Simulation summary

SiGe in P2_1/m | B3LYP | calculated smallest direct gap 1.943 eV
ZrRuN2 in P4/mmm | r²SCAN | net magnetic moment 0.11 μB/atom
CuGaSiO4 in Cc, +3% biaxial strain in the (001) plane | optB88-vdW | hole mass (harmonic mean over directions) 2.883 m_e
Hf2TiS6, 2D slab, +1% biaxial strain in its plane | vdW-DF | ionization energy 6.42 eV
BaCaHf2O6 in P4/mmm, at 5 GPa | GGA-PBE | mean electron effective mass 0.49 m_e
NbTiN2 in P4/mmm, +1% biaxial strain in the (100) plane | GGA-PBEsol | lattice constant c 4.347 Å | density 6.962 g/cm³ | mean distance to the nearest neighbour 2.152 Å | shortest distance from N to its first shell of neighbours 2.152 Å | longest distance from N to its first shell of neighbours 2.174 Å | strain normal to the (100) plane -0.677 %
Ga2AlN2Sb in P3m1 | WC | volume 16.0 Å³/atom
HfWO5 in I4mm | GGA-PBEsol | mean electron effective mass 0.44 m_e